Calculated properties

monoclinic HfO2 (P21/c), N on O's site next to interstitial Cu, charge -1, spin 1/2, on the O site with 4 Hf at a mean 2.20 Å, about C1 symmetry, nucleus: O with 4 Hf at 2.06 to 2.34 Å and 1 Cu at 2.24 Å, 2.24 Å from the atom with the most spin; r²SCAN on HSE06 geometries (remark: this charge is never the stable one); quadrupole coupling eQVzz/h of ¹⁷O 1.22 MHz; net spin on the atom (in its Voronoi cell) 0.070 electrons
α-Al2O3 (R-3c), Hf on Al's site next to a vacancy of Al, charge +2, spin 2, about C1 symmetry, nucleus: O with 4 Al at 1.89 to 2.04 Å, 5.11 Å from the atom with the most spin; r²SCAN on HSE06 geometries (remark: the ground state is unsure); quadrupole coupling eQVzz/h of ¹⁷O -2.18 MHz; net spin on the atom (in its Voronoi cell) 0.237 electrons
baddeleyite (ZrO2), Pt at the Zr position, charge -1, spin 1/2, about C1 symmetry, nucleus: O with 1 Pt at 2.15 Å and 3 Zr at 2.16 to 2.39 Å, 2.15 Å from the atom with the most spin; r²SCAN on HSE06 geometries (remark: this charge is never the stable one); quadrupole coupling eQVzz/h of ¹⁷O -4.08 MHz; net spin on the atom (in its Voronoi cell) 0.009 electrons
ZrHfO4 (Pc, monoclinic), defect pair of Ga at the Hf position and W at the Hf position, polar orthorhombic phase, Hf and Zr in alternate (001) planes, charge -2, spin 3/2, about C1 symmetry, nucleus: O with 2 Zr at 2.11 to 2.23 Å, 1 W at 2.19 Å and 1 Hf at 2.26 Å, 2.19 Å from the atom with the most spin; r²SCAN on HSE06 geometries; quadrupole coupling eQVzz/h of ¹⁷O -1.90 MHz; net spin on the atom (in its Voronoi cell) 0.081 electrons
cubic Y2O3 (Ia-3, cubic), defect pair of Al at the Y position and interstitial H, charge +2, spin 1/2, on the Y site with 6 O at a mean 2.28 Å, about C1 symmetry, nucleus: O with 4 Y at 2.23 to 2.38 Å, 2.75 Å from the atom with the most spin; r²SCAN on HSE06 geometries (remark: the sign means little, as η is near 1); quadrupole coupling eQVzz/h of ¹⁷O -1.59 MHz
hafnon (HfSiO4), defect pair of La at the Hf position and interstitial H, charge -1, spin 1/2, about C1 symmetry, nucleus: O with 1 Si at 1.61 Å, 1 Hf at 2.11 Å and 1 La at 2.34 Å, 2.0 Å from the atom with the most spin; r²SCAN on HSE06 geometries (remark: this charge is never the stable one); quadrupole coupling eQVzz/h of ¹⁷O -3.01 MHz; net spin on the atom (in its Voronoi cell) 0.070 electrons
alpha-quartz GeO2 (P3_121, trigonal), Al at the Ge position, charge +1, spin 1, about C2 symmetry, nucleus: O with 1 Al at 1.68 Å and 1 Ge at 1.72 Å, 2.72 Å from the atom with the most spin, mean of 2 alike; r²SCAN on HSE06 geometries; quadrupole coupling eQVzz/h of ¹⁷O -4.77 MHz; net spin on the atom (in its Voronoi cell) 0.127 electrons
rutile (TiO2), Pt at the Ti position, charge +2, spin 1, about C1 symmetry, nucleus: O with 3 Ti at 1.92 to 1.99 Å, 2.77 Å from the atom with the most spin, mean of 2 alike; DD-PBE0 on HSE06 geometries (remark: the sign means little, as η is near 1); quadrupole coupling eQVzz/h of ¹⁷O 1.23 MHz